Simulation summary

Cu3Ga3Te4Se2 (40-1) (C2) was studied in r2SCAN+rVV10, where its surface energy γ equals 0.56 J/m².
Within r2SCAN meta-GGA, Ag2TaNiSe4 (P-42m) (remark: the magnetic order is undecided) is found to have a maximum on-site magnetic moment of 0.83 μB, a μ_0M_s of 0.05 T and a ferromagnetic stabilization energy relative to the lowest competing magnetic order of 0.0 meV per magnetic atom.